Relaxed structures from a DFT study of an As vacancy near the interface of Al2O3 on As-terminated In0.5Ga0.5As(001)

They can include metastable forms and reference structures, such as a clean host or a free molecule. Learned potentials proposed many of the starting structures, and made any amorphous part.

A periodic cell (Al58As55Ga24H4In24O81, charge -1), relaxed in HSE06:
246
Lattice="11.849 0 0 0 11.7451 0 -0.5169 -0.4714 31.2563" pbc="T T T"
As 0.94 0.711 0.217
As 7.943 2.048 0.248
As 4.121 4.637 0.186
As 8.115 7.706 0.263
As 10.626 4.758 0.385
H 5.224 5.657 0.423
As 0.63 6.433 0.505
As 3.454 9.298 0.626
As 9.591 9.649 0.662
In 11.791 2.703 1.581
In 5.769 8.665 1.57
Ga 2.643 11.419 1.612
In 5.692 2.857 1.709
Ga 8.509 11.697 1.767
Ga 2.595 5.638 1.899
Ga 8.984 5.869 1.851
In 11.665 8.537 1.917
As 4.096 1.219 3.057
As 10.076 1.331 3.114
As 7.349 4.359 3.104
As 4.17 7.111 3.163
As 7.236 10.105 3.217
As 1.381 4.062 3.324
As 1.383 10.073 3.299
As 10.107 7.203 3.529
Ga 8.661 2.774 4.576
Ga 2.829 2.67 4.71
In 5.678 5.645 4.712
Ga 2.796 8.561 4.668
In 5.632 11.544 4.701
In 11.574 11.553 4.676
In 11.679 5.576 4.839
Ga 8.621 8.672 4.802
As 1.405 1.212 6.134
As 7.322 1.276 6.064
As 4.146 4.149 6.201
As 9.946 4.167 6.191
As 1.435 7.144 6.176
As 7.237 7.151 6.197
As 4.138 9.977 6.196
As 10.033 10.11 6.21
In 5.78 2.68 7.636
In 11.63 2.704 7.578
Ga 2.768 11.473 7.608
Ga 8.655 11.578 7.621
Ga 2.758 5.684 7.653
Ga 8.58 5.679 7.689
In 11.646 8.596 7.651
In 5.679 8.51 7.809
As 4.12 1.217 9.027
As 1.334 4.216 9.01
As 10.056 1.263 9.076
As 10.001 7.163 9.108
As 1.409 10.054 9.123
As 7.315 10.109 9.11
As 7.195 4.226 9.196
As 4.158 6.914 9.303
Ga 3.048 3.033 10.418
Ga 8.686 2.762 10.496
In 11.578 5.62 10.518
In -0.109 -0.096 10.57
In 5.748 -0.137 10.568
Ga 2.822 8.574 10.56
Ga 8.624 8.624 10.629
In 5.17 4.88 10.943
As 7.124 7.019 11.832
As 1.516 1.531 11.874
As 7.318 1.42 12.034
As 10.018 4.193 12.05
As 1.321 7.141 11.988
As 4.177 10.075 12.001
As 10.086 10.184 12.004
Ga 2.819 -0.031 13.256
In 5.811 3.24 13.314
Ga 8.601 5.79 13.352
Ga 8.77 0.003 13.451
In -0.142 2.79 13.497
In 5.835 8.614 13.454
In -0.189 8.724 13.507
Ga 2.355 6.012 13.856
As 4.209 1.48 14.629
As 9.958 7.197 14.839
As 1.471 10.324 14.779
As 7.408 10.281 14.832
As 4.076 7.221 14.987
As 10.161 1.376 15.1
As 7.372 4.488 15.09
As 1.297 4.248 15.194
In 5.647 -0.068 16.214
Ga 8.792 8.842 16.286
Ga 2.877 8.982 16.3
Ga 2.848 2.562 16.381
Ga 8.736 2.962 16.431
In 11.456 5.863 16.503
In -0.061 -0.181 16.562
In 5.57 5.763 16.598
As 0.752 8.049 17.471
As 6.58 8.064 17.506
H 8.431 0.335 17.697
As 7.347 1.398 17.721
As 2.154 0.627 17.756
As 4.594 3.554 17.775
As 4.735 9.763 17.828
As 10.657 9.539 17.89
As 10.003 4.541 18.276
H 1.064 7.749 18.924
Al 3.023 3.988 19.444
O 9.601 -0.191 19.744
O 1.427 4.7 19.763
O 6.9 5.941 19.825
Al -0.147 3.786 19.873
Al 6.928 7.882 19.898
O 0.013 1.995 19.959
Al 8.656 5.751 19.984
Al 1.59 1.084 20.064
Al 7.482 1.775 20.15
O 6.952 9.645 20.206
O 4.502 0.394 20.333
O 8.788 7.525 20.401
Al 10.414 1.093 20.496
O 9.142 2.373 20.522
Al 8.331 10.713 20.511
O 3.84 5.198 20.568
Al 5.615 10.853 20.578
Al 4.52 2.011 20.749
O 2.757 2.539 20.669
O 6.125 2.826 20.702
O 7.116 0.207 20.909
Al 5.495 5.781 20.873
Al 2.149 5.87 21.051
O 5.461 7.545 21.081
O 1.138 -0.097 21.258
O 2.645 7.553 21.404
O 11.171 3.883 21.606
O 8.763 4.993 21.613
O 0.408 6.411 21.608
Al 9.843 8.289 21.661
O -0.301 8.916 21.84
O 9.145 9.922 21.872
Al 9.35 3.353 22.02
Al 4.156 8.35 22.004
O 4.742 10.067 21.999
O 10.514 0.783 22.276
O 6.261 5.157 22.4
Al 1.091 7.882 22.382
Al 0.654 10.431 22.354
O 4.44 2.691 22.491
Al 6.203 3.355 22.455
O 2.012 4.793 22.507
Al 0.213 5.01 22.638
O 7.816 2.585 22.658
Al 2.734 3.22 22.712
Al 7.939 5.923 22.927
O 9.281 7.204 22.985
O 1.935 9.429 23.023
Al 9.746 10.897 23.213
Al 11.435 1.887 23.324
O 1.263 2.456 23.294
Al 4.808 11.006 23.563
O 5.907 0.773 23.749
O 10.12 3.032 23.68
O 4.115 7.747 23.709
O 11.418 10.76 23.809
O 8.481 0.057 24.014
Al 7.481 1.517 24.024
O 3.554 0.539 24.108
O 1.25 7.328 24.08
O 7.097 7.075 24.236
O 6.135 3.174 24.31
O -0.386 5.197 24.324
Al 4.652 1.966 24.43
O 8.33 4.884 24.394
O 6.14 10.034 24.36
Al 2.591 8.597 24.55
O 9.057 9.469 24.514
O 3.243 3.314 24.605
Al 8.815 7.748 24.622
Al 5.398 7.199 24.778
O 3.778 9.992 24.834
Al 9.976 4.315 24.908
Al 7.719 10.476 24.947
O 0.005 1.418 24.989
Al 6.689 4.651 25.105
Al 1.556 2.407 25.194
O 5.12 5.495 25.257
Al 0.833 6.123 25.315
Al -0.11 -0.259 25.389
Al 3.039 -0.277 25.66
O 7.905 1.684 25.818
Al 3.604 4.626 25.802
O 2.486 5.917 25.934
O 1.372 10.756 25.922
O 9.592 7.01 25.951
Al 5.33 9.861 25.978
O 1.01 3.69 26.232
O 2.48 1.317 26.272
O 4.955 1.992 26.255
O 5.332 8.105 26.307
O 2.246 8.453 26.306
O 10.35 0.076 26.482
O 9.871 3.471 26.455
Al 9.531 1.688 26.613
O 7.123 10.256 26.581
Al 6.563 2.351 26.772
O 6.823 4.113 26.752
O 0.313 6.735 26.898
O 4.428 11.121 26.867
Al 10.601 7.569 27.247
O 11.162 9.269 27.265
Al 1.155 9.57 27.332
O 3.521 3.868 27.445
Al 3.513 2.048 27.531
Al 2.16 6.998 27.47
Al 1.128 3.667 27.968
Al 5.215 7.628 28.042
Al 10.651 10.846 27.986
O 3.845 6.534 28.246
Al 7.712 10.024 28.244
Al 9.706 3.717 28.326
Al 6.767 4.862 28.349
O 9.386 1.945 28.378
O 6.909 2.039 28.435
O 6.599 6.596 28.416
O 8.425 8.471 28.371
O 0.494 11.14 28.362
O 1.871 2.137 28.609
O 1.797 8.463 28.644
Al 4.767 11.226 28.632
O -0.475 4.109 28.67
O 1.694 5.305 28.693
O 9.065 11.125 28.701
O 8.475 4.929 28.752
O 10.361 6.762 28.829
O 4.72 9.167 28.773
O 4.472 1.345 28.886
Al 3.628 4.896 28.975
O 6.563 11.175 28.99
Al 8.455 6.87 29.104
Al 8.001 0.808 29.21
O 5.437 4.112 29.215
O 3.003 11.045 29.188
Al -0.071 5.731 29.349
Al 1.576 0.465 29.353
Al 3.079 9.282 29.586
Al 5.673 2.366 29.711
H 9.505 9.399 30.494

A periodic cell (Al58As55Ga24H4In24O81, charge -1), relaxed in HSE06:
246
Lattice="11.849 0 0 0 11.7451 0 -0.5169 -0.4714 31.2563" pbc="T T T"
As 0.963 0.699 0.232
As 7.965 2.048 0.239
As 4.157 4.641 0.183
As 8.146 7.704 0.277
As 10.662 4.765 0.392
H 5.259 5.666 0.402
As 0.666 6.44 0.503
As 3.485 9.294 0.629
As 9.625 9.65 0.664
In -0.026 2.704 1.584
In 5.805 8.669 1.572
Ga 2.676 11.412 1.621
In 5.74 2.867 1.712
Ga 8.543 11.704 1.762
Ga 2.639 5.643 1.891
Ga 9.027 5.871 1.866
In 11.705 8.544 1.915
As 4.134 1.228 3.049
As 10.111 1.33 3.121
As 7.408 4.353 3.126
As 4.212 7.109 3.168
As 7.272 10.117 3.216
As 1.434 4.061 3.31
As 1.423 10.063 3.32
As 10.16 7.207 3.536
Ga 8.728 2.774 4.612
Ga 2.869 2.668 4.706
In 5.726 5.644 4.712
Ga 2.839 8.544 4.688
In 5.675 11.569 4.694
In 11.615 11.559 4.683
In 11.749 5.578 4.825
Ga 8.665 8.684 4.789
As 1.442 1.226 6.143
As 7.335 1.31 6.089
As 4.186 4.147 6.201
As 10.076 4.15 6.213
As 1.498 7.104 6.219
As 7.297 7.151 6.179
As 4.172 10.001 6.179
As 10.072 10.113 6.21
Ga 8.689 5.682 7.63
In 11.693 8.586 7.638
Ga 2.797 11.481 7.603
Ga 8.69 11.602 7.598
In -0.081 2.729 7.685
In 5.779 2.702 7.688
Ga 2.818 5.62 7.712
In 5.721 8.529 7.753
As 4.146 1.185 9.062
As 10.08 1.278 9.065
As 7.307 4.27 9.129
As 10.079 7.134 9.106
As 1.432 10.055 9.115
As 7.364 10.095 9.064
As 1.538 4.138 9.221
As 4.201 6.981 9.275
Ga 8.697 2.759 10.495
In 11.638 5.582 10.548
In 5.795 11.548 10.55
In 11.658 11.555 10.543
Ga 2.829 8.588 10.578
Ga 8.725 8.674 10.566
Ga 3.041 2.683 10.769
In 5.734 5.489 10.937
As 1.326 1.344 11.974
As 7.228 1.474 11.986
As 1.3 7.178 11.999
As 7.329 7.251 12.019
As 4.161 10.096 12.012
As 10.026 10.204 12.042
As 10.008 4.202 12.053
In 5.169 3.172 12.613
Ga 2.756 -0.091 13.341
Ga 8.673 0.07 13.46
In -0.215 2.782 13.544
Ga 8.582 5.702 13.464
In 11.591 8.708 13.533
In 5.754 8.685 13.55
Ga 2.314 6.034 13.867
As 4.157 1.499 14.586
As 1.419 10.261 14.832
As 7.124 4.285 14.858
As 9.922 7.169 14.893
As 7.381 10.318 14.873
As 4.046 7.199 15.024
As 10.089 1.375 15.127
As 1.263 4.256 15.194
In 5.602 -0.021 16.221
Ga 8.587 2.99 16.341
Ga 8.755 8.839 16.318
Ga 2.822 2.567 16.366
Ga 2.839 8.95 16.351
In 5.63 5.707 16.529
In 11.433 5.853 16.55
In -0.106 -0.184 16.58
As 0.724 8.032 17.53
As 6.553 8.047 17.496
H 8.402 0.359 17.67
As 2.122 0.634 17.744
As 7.308 1.408 17.729
As 4.565 3.549 17.769
As 4.716 9.767 17.82
As 10.628 9.534 17.918
As 9.956 4.519 18.274
H 1.013 7.736 18.988
Al 3.001 3.991 19.436
O 9.579 -0.185 19.737
O 1.405 4.701 19.76
O 6.884 5.943 19.823
Al -0.173 3.787 19.865
Al 6.912 7.881 19.892
O -0.003 1.995 19.958
Al 8.642 5.752 19.979
Al 1.577 1.087 20.061
Al 7.469 1.775 20.151
O 6.935 9.646 20.195
O 4.489 0.398 20.326
O 8.77 7.527 20.401
Al 10.399 1.093 20.491
O 9.128 2.371 20.524
Al 8.316 10.711 20.506
O 3.823 5.196 20.564
Al 5.6 10.856 20.573
Al 4.508 2.019 20.728
O 2.739 2.54 20.67
O 6.116 2.831 20.697
O 7.101 0.205 20.911
Al 5.479 5.781 20.868
Al 2.134 5.869 21.049
O 5.446 7.545 21.076
O 1.13 -0.099 21.252
O 2.632 7.551 21.405
O 11.156 3.882 21.603
O 8.749 4.993 21.61
O 0.395 6.411 21.61
Al 9.831 8.289 21.657
O -0.312 8.916 21.84
O 9.134 9.922 21.867
Al 9.337 3.355 22.017
Al 4.143 8.35 22.001
O 4.73 10.068 21.996
O 10.505 0.778 22.272
Al 0.647 10.43 22.349
O 6.247 5.158 22.398
Al 1.079 7.881 22.384
O 4.431 2.688 22.482
Al 6.19 3.355 22.45
O 1.999 4.789 22.504
Al 0.201 5.007 22.634
O 7.804 2.585 22.655
Al 2.722 3.213 22.697
Al 7.928 5.925 22.921
O 9.274 7.202 22.982
O 1.926 9.427 23.022
Al 9.74 10.898 23.205
Al 11.425 1.883 23.32
O 1.254 2.45 23.289
Al 4.801 11.005 23.56
O 5.899 0.771 23.747
O 10.109 3.027 23.676
O 4.107 7.747 23.706
O 11.412 10.76 23.805
O 8.474 0.054 24.01
Al 7.473 1.514 24.018
O 3.546 0.536 24.105
O 1.241 7.327 24.082
O 7.091 7.075 24.233
O 6.124 3.174 24.306
O -0.393 5.193 24.322
Al 4.643 1.965 24.424
O 8.323 4.884 24.389
O 6.134 10.033 24.357
Al 2.584 8.595 24.548
O 9.052 9.466 24.51
O 3.234 3.31 24.599
Al 8.811 7.745 24.62
Al 5.391 7.197 24.773
O 3.772 9.99 24.833
Al 9.967 4.313 24.901
Al 7.714 10.472 24.942
O -0.006 1.418 24.988
Al 6.682 4.65 25.098
Al 1.551 2.405 25.188
O 5.113 5.493 25.255
Al 0.828 6.117 25.314
Al -0.114 -0.261 25.384
Al 3.034 -0.279 25.657
O 7.902 1.684 25.81
Al 3.598 4.622 25.796
O 2.483 5.915 25.931
O 1.367 10.754 25.922
O 9.588 7.01 25.952
Al 5.325 9.859 25.975
O 1.008 3.688 26.229
O 2.474 1.315 26.269
O 4.95 1.99 26.251
O 5.33 8.102 26.303
O 2.243 8.451 26.305
O 9.868 3.469 26.448
O 10.346 0.07 26.478
Al 9.53 1.685 26.602
O 7.12 10.251 26.578
O 6.824 4.113 26.745
Al 6.56 2.351 26.764
O 0.312 6.729 26.899
O 4.425 11.119 26.864
Al 10.601 7.564 27.246
O 11.161 9.264 27.265
Al 1.154 9.567 27.333
O 3.517 3.864 27.441
Al 3.511 2.043 27.527
Al 2.16 6.996 27.465
Al 1.129 3.662 27.965
Al 5.217 7.624 28.038
Al 10.649 10.842 27.982
O 3.846 6.531 28.24
Al 7.709 10.021 28.241
Al 9.707 3.715 28.312
Al 6.771 4.86 28.342
O 9.386 1.942 28.368
O 6.909 2.034 28.426
O 6.601 6.594 28.419
O 8.423 8.469 28.378
O 0.49 11.137 28.366
O 1.87 2.132 28.61
O 1.799 8.459 28.645
Al 4.767 11.223 28.628
O -0.475 4.105 28.666
O 1.697 5.298 28.693
O 9.064 11.122 28.698
O 8.477 4.924 28.751
O 10.362 6.759 28.83
O 4.723 9.163 28.769
O 4.471 1.342 28.884
Al 3.63 4.893 28.968
O 6.563 11.174 28.988
Al 8.458 6.867 29.106
Al 8.004 0.806 29.199
O 5.44 4.107 29.203
O 3.003 11.04 29.188
Al -0.069 5.726 29.347
Al 1.578 0.459 29.354
Al 3.084 9.277 29.583
Al 5.676 2.363 29.703
H 9.534 9.393 30.493

A periodic cell (Al58As55Ga24H4In24O81, charge -2, net moment 1 μB), relaxed in HSE06:
246
Lattice="11.849 0 0 0 11.7451 0 -0.5169 -0.4714 31.2563" pbc="T T T"
As 0.963 0.703 0.227
As 7.954 2.048 0.233
As 4.152 4.641 0.176
As 8.141 7.703 0.27
As 10.66 4.76 0.386
H 5.254 5.666 0.397
As 0.663 6.437 0.5
As 3.48 9.293 0.624
As 9.621 9.648 0.661
In 11.818 2.7 1.588
In 5.797 8.668 1.577
Ga 2.668 11.408 1.622
In 5.732 2.867 1.714
Ga 8.542 11.701 1.763
Ga 2.637 5.638 1.891
Ga 9.021 5.867 1.859
In 11.699 8.539 1.918
As 4.128 1.224 3.046
As 10.107 1.325 3.124
As 7.401 4.353 3.124
As 4.208 7.104 3.171
As 7.27 10.115 3.216
As 1.432 4.056 3.31
As 1.414 10.06 3.32
As 10.152 7.199 3.533
Ga 8.714 2.766 4.615
Ga 2.86 2.657 4.715
In 5.73 5.648 4.726
Ga 2.831 8.539 4.692
In 5.672 11.57 4.696
In 11.607 11.552 4.697
In 11.744 5.571 4.827
Ga 8.663 8.677 4.798
As 7.33 1.301 6.098
As 1.434 1.217 6.156
As 4.188 4.137 6.197
As 10.064 4.143 6.205
As 1.485 7.102 6.216
As 7.298 7.156 6.198
As 4.168 10.001 6.172
As 10.063 10.106 6.223
Ga 8.695 5.676 7.649
Ga 2.79 11.461 7.619
Ga 8.68 11.59 7.63
In -0.12 2.71 7.692
In 5.77 2.692 7.703
Ga 2.815 5.613 7.7
In 11.684 8.577 7.662
In 5.726 8.561 7.768
As 4.155 1.153 9.067
As 10.061 1.264 9.096
As 7.335 4.23 9.13
As 10.078 7.123 9.133
As 1.432 10.035 9.131
As 7.347 10.116 9.118
As 1.494 4.149 9.185
As 4.189 7 9.238
Ga 8.679 2.725 10.578
In -0.172 5.621 10.606
Ga 2.806 8.547 10.617
Ga 8.717 8.662 10.598
In 11.638 11.518 10.562
In 5.822 -0.136 10.654
Ga 2.953 2.657 10.666
In 5.753 5.521 10.846
As 1.316 1.317 11.968
As 7.32 7.222 12.05
As 4.174 10.071 12.022
As 7.148 1.594 12.122
As 10.041 4.193 12.072
As 1.433 7.069 12.086
As 10.048 10.148 12.078
In 4.642 3.485 12.641
Ga 2.769 -0.104 13.342
Ga 8.659 0.085 13.432
Ga 8.595 5.67 13.491
In -0.172 8.626 13.531
In -0.17 2.783 13.585
Ga 2.792 5.596 13.646
In 5.728 8.637 13.606
As 4.142 1.516 14.583
As 1.433 10.249 14.84
As 7.131 4.261 14.886
As 9.948 7.153 14.894
As 7.402 10.297 14.852
As 10.101 1.358 15.122
As 4.018 7.17 15.055
As 1.331 4.241 15.208
In 5.634 -0.014 16.183
Ga 8.627 3 16.34
Ga 8.776 8.83 16.317
Ga 2.783 2.525 16.385
Ga 2.854 8.933 16.364
In 5.66 5.728 16.528
In 11.489 5.825 16.519
In -0.101 -0.199 16.58
As 0.732 8.02 17.533
As 6.576 8.061 17.515
H 8.419 0.352 17.666
As 7.334 1.41 17.708
As 2.127 0.585 17.772
As 4.558 3.519 17.791
As 4.745 9.798 17.829
As 10.638 9.52 17.923
As 9.971 4.542 18.275
H 1.014 7.713 18.992
Al 2.99 4.007 19.426
O 9.579 -0.189 19.747
O 1.398 4.714 19.766
O 6.891 5.945 19.834
Al -0.178 3.79 19.862
Al 6.919 7.884 19.899
O -0.002 1.996 19.96
Al 8.65 5.753 19.976
Al 1.578 1.084 20.069
Al 7.475 1.777 20.122
O 6.935 9.642 20.223
O 4.476 0.425 20.337
O 8.774 7.528 20.412
Al 10.398 1.095 20.487
O 9.129 2.37 20.526
Al 8.305 10.716 20.511
Al 5.576 10.859 20.525
O 3.819 5.207 20.565
Al 4.519 2.065 20.656
O 2.72 2.558 20.691
O 6.144 2.851 20.685
O 7.088 0.214 20.885
Al 5.48 5.781 20.867
Al 2.132 5.878 21.049
O 5.444 7.543 21.083
O 1.123 -0.086 21.275
O 2.625 7.56 21.409
O 11.16 3.873 21.611
O 8.757 4.996 21.613
O 0.39 6.415 21.618
Al 9.828 8.298 21.66
O -0.315 8.921 21.847
O 9.131 9.931 21.875
Al 9.336 3.355 22.015
Al 4.143 8.357 21.993
O 4.715 10.076 21.978
O 10.5 0.783 22.274
Al 6.194 3.356 22.438
O 6.252 5.163 22.403
Al 1.074 7.884 22.388
Al 0.642 10.433 22.356
O 4.442 2.704 22.459
O 2.001 4.793 22.503
Al 2.721 3.204 22.634
Al 0.205 5.005 22.633
O 7.808 2.592 22.663
Al 7.932 5.928 22.915
O 9.274 7.208 22.988
O 1.917 9.431 23.031
Al 9.743 10.923 23.195
Al 11.432 1.896 23.306
O 1.26 2.46 23.278
Al 4.798 11.016 23.537
O 5.897 0.776 23.749
O 10.109 3.027 23.679
O 4.104 7.755 23.704
O 11.406 10.765 23.81
O 8.47 0.058 24.01
Al 7.47 1.519 24.016
O 3.543 0.545 24.093
O 1.242 7.328 24.087
O 7.089 7.075 24.239
O 6.124 3.179 24.305
O -0.393 5.195 24.321
O 6.128 10.035 24.342
Al 4.639 1.978 24.405
O 8.326 4.891 24.388
Al 2.584 8.6 24.544
O 9.048 9.466 24.52
O 3.238 3.313 24.59
Al 8.808 7.748 24.623
Al 5.388 7.204 24.768
O 3.769 10 24.825
Al 9.966 4.315 24.896
Al 7.707 10.471 24.929
O 0.004 1.43 24.976
Al 6.68 4.661 25.085
Al 1.564 2.42 25.167
O 5.11 5.501 25.25
Al 0.832 6.111 25.312
Al -0.111 -0.245 25.378
Al 3.033 -0.268 25.645
O 7.903 1.691 25.809
Al 3.598 4.623 25.784
O 2.489 5.923 25.931
O 1.366 10.764 25.921
O 9.587 7.013 25.956
Al 5.317 9.868 25.959
O 4.947 1.995 26.243
O 1.015 3.701 26.217
O 2.471 1.324 26.261
O 5.323 8.112 26.298
O 2.246 8.462 26.304
O 9.87 3.477 26.446
O 10.353 0.085 26.476
Al 9.528 1.694 26.599
O 7.11 10.26 26.567
O 6.821 4.124 26.735
Al 6.556 2.362 26.751
O 0.316 6.732 26.896
O 4.419 11.125 26.858
Al 10.607 7.569 27.241
O 11.162 9.27 27.264
Al 1.155 9.577 27.328
O 3.518 3.87 27.434
Al 3.513 2.05 27.514
Al 2.162 7.006 27.459
Al 1.13 3.668 27.953
Al 5.215 7.633 28.031
Al 10.648 10.85 27.975
O 3.844 6.541 28.241
Al 7.704 10.03 28.228
Al 9.705 3.722 28.309
Al 6.769 4.868 28.332
O 6.905 2.044 28.415
O 9.383 1.95 28.366
O 6.598 6.601 28.41
O 8.414 8.479 28.376
O 0.489 11.144 28.363
O 1.867 2.138 28.601
O 1.797 8.468 28.641
Al 4.764 11.231 28.62
O 11.374 4.112 28.657
O 8.475 4.933 28.744
O 1.697 5.3 28.69
O 9.06 11.13 28.686
O 10.363 6.767 28.827
O 4.721 9.171 28.767
O 4.468 1.35 28.877
Al 3.628 4.899 28.961
O 6.559 11.184 28.978
Al 8.454 6.875 29.099
Al 7.999 0.815 29.191
O 5.439 4.116 29.197
O 3.002 11.047 29.185
Al 1.577 0.467 29.348
Al -0.068 5.731 29.343
Al 3.083 9.284 29.581
Al 5.674 2.371 29.694
H 9.532 9.393 30.49

A periodic cell (Al58As55Ga24H4In24O81, charge -2, net moment 1 μB), relaxed in HSE06:
246
Lattice="11.849 0 0 0 11.7451 0 -0.5169 -0.4714 31.2563" pbc="T T T"
As 0.945 0.717 0.218
As 7.939 2.051 0.237
As 4.127 4.641 0.18
As 8.116 7.708 0.262
As 10.633 4.765 0.385
H 5.233 5.659 0.407
As 0.636 6.442 0.505
As 3.457 9.305 0.625
As 9.595 9.65 0.661
In 11.797 2.709 1.587
In 5.769 8.669 1.581
Ga 2.647 11.424 1.617
In 5.698 2.862 1.716
Ga 8.514 11.701 1.768
Ga 2.606 5.645 1.899
Ga 8.989 5.874 1.853
In 11.669 8.544 1.925
As 4.103 1.222 3.061
As 10.081 1.335 3.115
As 7.357 4.365 3.107
As 4.176 7.115 3.171
As 7.242 10.112 3.219
As 1.394 4.069 3.323
As 1.388 10.079 3.306
As 10.113 7.205 3.533
Ga 8.671 2.778 4.587
Ga 2.839 2.677 4.72
In 5.688 5.652 4.724
Ga 2.802 8.568 4.685
In 5.641 11.551 4.716
In 11.582 11.562 4.69
In 11.694 5.581 4.846
Ga 8.627 8.676 4.812
As 1.415 1.222 6.143
As 7.325 1.289 6.076
As 4.159 4.151 6.21
As 9.965 4.168 6.192
As 1.442 7.149 6.19
As 7.248 7.157 6.206
As 4.147 9.983 6.208
As 10.037 10.117 6.216
In 11.643 2.713 7.603
Ga 2.781 11.487 7.627
Ga 8.659 11.586 7.636
In 5.796 2.698 7.671
Ga 2.768 5.682 7.67
Ga 8.598 5.677 7.699
In 11.649 8.605 7.672
In 5.687 8.51 7.831
As 4.123 1.237 9.049
As 1.341 4.228 9.034
As 10.061 1.27 9.089
As 10.003 7.17 9.12
As 1.413 10.07 9.129
As 7.317 10.118 9.123
As 7.207 4.261 9.214
As 4.157 6.921 9.316
Ga 8.699 2.791 10.51
Ga 3.041 3.047 10.474
In -0.117 -0.099 10.594
In 5.743 -0.135 10.591
In 11.62 5.678 10.551
Ga 2.784 8.56 10.582
Ga 8.623 8.63 10.65
In 5.151 4.911 11.003
As 1.51 1.523 11.894
As 7.12 7.024 11.854
As 7.322 1.434 12.037
As 1.365 7.135 12.04
As 4.182 10.057 12.01
As 10.091 10.176 12.03
As 10.054 4.206 12.057
Ga 2.827 -0.044 13.262
In 5.797 3.231 13.347
Ga 8.619 5.792 13.353
Ga 8.766 0.008 13.461
In -0.109 2.811 13.542
Ga 2.747 5.638 13.526
In 5.804 8.576 13.513
In -0.155 8.7 13.515
As 4.198 1.471 14.653
As 1.48 10.323 14.798
As 7.409 10.271 14.836
As 9.974 7.189 14.852
As 4.014 7.195 14.971
As 10.164 1.382 15.102
As 7.372 4.504 15.092
As 1.371 4.272 15.172
In 5.656 -0.075 16.219
Ga 8.803 8.839 16.292
Ga 2.882 8.953 16.309
Ga 2.805 2.574 16.382
Ga 8.748 2.98 16.427
In 11.515 5.836 16.471
In -0.06 -0.178 16.568
In 5.546 5.795 16.57
As 0.751 8.042 17.477
As 6.591 8.064 17.524
H 8.44 0.35 17.691
As 7.355 1.41 17.703
As 2.156 0.626 17.769
As 4.585 3.553 17.774
As 10.661 9.537 17.898
As 4.757 9.769 17.861
As 10.007 4.56 18.27
H 1.058 7.734 18.931
Al 3.012 3.989 19.433
O 9.587 -0.2 19.755
O 1.417 4.698 19.766
O 6.9 5.931 19.836
Al -0.16 3.78 19.864
Al 6.928 7.87 19.906
O 0.004 1.988 19.963
Al 8.657 5.741 19.981
Al 1.586 1.079 20.068
Al 7.474 1.77 20.123
O 6.947 9.623 20.234
O 4.466 0.4 20.351
O 8.786 7.514 20.411
Al 10.403 1.086 20.492
O 9.132 2.364 20.524
Al 8.309 10.708 20.516
Al 5.574 10.833 20.514
O 3.83 5.192 20.573
Al 4.518 2.025 20.723
O 2.741 2.549 20.695
O 6.131 2.828 20.697
O 7.084 0.202 20.869
Al 5.489 5.768 20.871
Al 2.141 5.866 21.049
O 5.454 7.529 21.087
O 1.127 -0.096 21.269
O 2.634 7.549 21.405
O 11.167 3.87 21.607
O 8.763 4.986 21.616
O 0.397 6.407 21.61
Al 9.834 8.289 21.663
O -0.31 8.913 21.844
O 9.136 9.922 21.878
Al 9.343 3.345 22.017
Al 4.15 8.343 21.995
O 4.722 10.059 21.98
O 10.504 0.779 22.278
Al 6.202 3.347 22.45
O 6.259 5.15 22.405
Al 1.082 7.877 22.381
Al 0.645 10.426 22.355
O 4.444 2.691 22.485
O 2.004 4.79 22.508
Al 0.206 5.003 22.633
O 7.814 2.58 22.663
Al 2.726 3.208 22.667
Al 7.937 5.919 22.921
O 9.275 7.201 22.989
O 1.922 9.424 23.026
Al 9.744 10.909 23.204
Al 11.434 1.888 23.314
O 1.261 2.453 23.284
Al 4.802 11.004 23.538
O 5.902 0.768 23.75
O 10.115 3.025 23.68
O 4.107 7.744 23.705
O 11.41 10.758 23.811
O 8.473 0.053 24.013
Al 7.474 1.513 24.024
O 3.547 0.537 24.095
O 1.244 7.322 24.08
O 7.091 7.066 24.24
O 6.132 3.17 24.311
O -0.393 5.192 24.32
O 6.131 10.026 24.344
Al 4.643 1.967 24.416
O 8.328 4.882 24.392
Al 2.586 8.593 24.544
O 9.05 9.462 24.521
O 3.237 3.31 24.596
Al 8.808 7.742 24.625
Al 5.389 7.196 24.772
O 3.771 9.992 24.825
Al 9.97 4.31 24.902
Al 7.709 10.467 24.933
O 0.004 1.421 24.981
Al 6.684 4.654 25.094
Al 1.559 2.411 25.177
O 5.111 5.492 25.252
Al 0.83 6.113 25.31
Al -0.112 -0.254 25.384
Al 3.034 -0.277 25.647
O 7.901 1.683 25.816
Al 3.597 4.621 25.791
O 2.485 5.917 25.931
O 1.368 10.757 25.92
O 9.585 7.005 25.955
Al 5.319 9.861 25.962
O 4.947 1.992 26.248
O 1.009 3.694 26.221
O 2.474 1.317 26.262
O 5.323 8.105 26.3
O 2.243 8.454 26.302
O 10.35 0.08 26.478
O 9.868 3.47 26.451
Al 9.526 1.689 26.609
O 7.11 10.255 26.569
O 6.82 4.117 26.743
Al 6.556 2.355 26.761
O 0.311 6.732 26.891
O 4.421 11.12 26.857
Al 10.601 7.565 27.242
O 11.158 9.267 27.261
Al 1.152 9.571 27.328
O 3.513 3.867 27.439
Al 3.508 2.046 27.521
Al 2.155 6.998 27.464
Al 1.126 3.669 27.957
Al 5.209 7.629 28.035
Al 10.645 10.844 27.979
O 3.841 6.535 28.241
Al 7.703 10.025 28.231
Al 9.702 3.718 28.32
Al 6.764 4.865 28.34
O 9.381 1.946 28.374
O 6.902 2.039 28.424
O 6.594 6.598 28.409
O 8.417 8.474 28.367
O 0.487 11.14 28.36
O 1.864 2.136 28.6
O 1.793 8.463 28.64
Al 4.76 11.226 28.622
O 11.372 4.108 28.663
O 8.471 4.931 28.746
O 1.69 5.306 28.688
O 9.057 11.127 28.688
O 10.359 6.763 28.826
O 4.714 9.167 28.767
O 4.466 1.345 28.878
Al 3.624 4.895 28.969
O 6.556 11.176 28.98
Al 8.451 6.873 29.102
Al 7.994 0.81 29.202
O 5.433 4.112 29.202
O 2.996 11.045 29.179
Al 1.571 0.466 29.349
Al -0.076 5.728 29.352
Al 3.075 9.283 29.583
Al 5.669 2.367 29.703
H 9.512 9.399 30.492
